Computed values

We ran r2SCAN on Mn4BiB3O10 (Cm) and found that its maximum site-projected spin moment is 4.580 μ_B.